formula  space group  functional  surface formation energy [J m-2]
W$_2$Si$_3$O$_{12}$ (01$\bar{1}$5) surface  R$\bar{3}$c, no. 167  r2SCAN  1.07